| compound | symmetry | case | functional | remark | result | measured |
|---|---|---|---|---|---|---|
| LaH2Cl | - | neutral chlorine monovacancy in a sheet, 72-atom simulation cell | HSE12s | - | calculated largest gap near EF 1.993 eV; calculated energy gap between occupied and unoccupied states 0.994 eV; net spin magnetisation per cell 1 Bohr magnetons; maximum local spin moment 0.047 Bohr magnetons | - |
| Y2RuIr3Si4 | C222 | indium-for-silicon substitution (site 2 of 3), sublattice concentration 1/12 | r²SCAN+SOC | - | density of electronic states g(E) within roughly 0.4 eV on either side of the Fermi level 0.450 states/eV per atom | - |
| SrPdCuGe2 | I-4m2 | tin-for-germanium substitution, sublattice concentration 1/10 | LDA | - | density of electronic states g(E) within roughly 0.4 eV on either side of the Fermi level 0.441 states/eV per atom | - |
| NiAgSe3 | C2/m | (0 1 0) slab, film thickness 11.6 Å | MACE-MPA-0 (machine-learned potential) | - | surface formation energy 0.5 J m-2 | - |
| Ti3SnH | Pm-3m | neutral hydrogen monovacancy, 35-atom supercell, referenced to the pure elements | r2SCAN | - | E_f 1.0 eV | - |
| InGa4As4Sb | Imm2 | (1 0 0) slab, film thickness 6.2 Å | HSE06 | - | E_vac − E_VBM 5.1 eV | - |
| AuAg3 | Cmcm | - | rMS-RPBEl | - | density of electronic states g(E) within roughly 0.2 eV on either side of the Fermi level 0.307 states/eV per atom | - |
| Sr2PtAuN | P4/mmm | - | LAK | - | density of electronic states g(E) within roughly 0.4 eV on either side of the Fermi level 0.426 states/eV per atom | - |
| Hf2Se3Te | Pm | chlorine-for-selenium substitution (site 2 of 3), sublattice concentration 1/12 | mBEEF | doubtful: it includes the strain energy of another functional's geometry | substitution energy -0.4 eV | - |
| Zr3Ta3Al2C4 | P3m1 | - | PBEsol | - | density of electronic states g(E) within roughly 0.4 eV on either side of the Fermi level 0.319 states/eV per atom | - |
| L12 Ni3Sn | Pm-3m | Ga substituting for Ni, 1 in 24 | r²SCAN+rVV10 | - | substitution energy 0.1 eV | - |
| Y4Ni4Ga | C2/m | - | r2SCAN | - | cell parameter a 9.911 Å; length of lattice vector b 4.056 Å; cell parameter along the c axis 9.065 Å; calculated density 6.349 g cm⁻³; mean nearest-neighbour distance 2.633 Å; conventional-cell β 108.6 ° | - |
| LaIr2Al2 | P4/nmm | (1 0 0) slab, film thickness 6.4 Å | HSE06 | - | density of electronic states g(E) within roughly 0.2 eV on either side of the Fermi level 0.466 states/eV per atom | - |
| Y2Pt4Ge3Si | P-4m2 | neutral hydrogen interstitial, 30-atom simulation cell | r2SCAN | - | density of electronic states g(E) within roughly 0.4 eV on either side of the Fermi level 0.357 states/eV per atom | - |
| Ge10SiC | Cm | neutral germanium monovacancy (site 2 of 10), 36-atom simulation cell | HSE06 | doubtful: the average over energy may be far from the value at the Fermi level itself, and can even change the other way | density of electronic states g(E) within roughly 0.4 eV on either side of the Fermi level 0.113 states/eV per atom | - |
| argutite (GeO2) | - | - | HSE06@PBE | - | calculated energy gap 3.5 eV | band gap = 4.68 eV (rutile) |